First-principles data

Within PBE+D3(BJ), neutral antisite Sn on the Se sublattice (site 5 of 6) in HfSnPtSe₆ (P3m1) (36-atom supercell, elemental reference states) is found to have a defect formation energy of 1.0 eV.
A neutral native C interstitial in Hf₄CN₃ (I4/mmm) (32-atom supercell, elemental reference states) was studied in PET-OMat-S (machine-learned potential), where its defect formation energy equals 4.5 eV.
Within SevenNet-l3i5 (machine-learned potential), a neutral O vacancy (4-fold site) in CaCu2O3 (Pmmn) (24-atom cell, from the pure elements) is found to have a defect formation energy of 2.6 eV.
A neutral Nb vacancy in HfNbCN (P3m1) (36-atom supercell, elemental reference states) was studied in SevenNet-0 (machine-learned potential), where its defect formation energy equals 3.1 eV.
Within PET-MAD-S 1.6 (machine-learned potential), a neutral Sb vacancy in In2SbAs (P-4m2) (32-atom cell, from the pure elements) is found to have a defect formation energy of 2.5 eV.
Neutral antisite Mg on the Si sublattice in Mg₂SnSiN₄ (I4̄) (32-atom supercell, elemental reference states) was studied in DFT-r2SCAN (remark: doubtful: it includes the strain energy of another functional's geometry), where its defect formation energy equals 6.2 eV.
Within DFT-PBEsol, a neutral O vacancy (site 3 of 4) in TiRu₂IrO₈ (Cmm2) (24-atom supercell, elemental reference states) (remark: doubtful: it includes the strain energy of another functional's geometry) is found to have a defect formation energy of 3.6 eV.
Within DFT-PBEsol, neutral antisite P on the I sublattice in CdHgPI (Pmm2) (32-atom supercell, elemental reference states) is found to have a defect formation energy of 2.9 eV.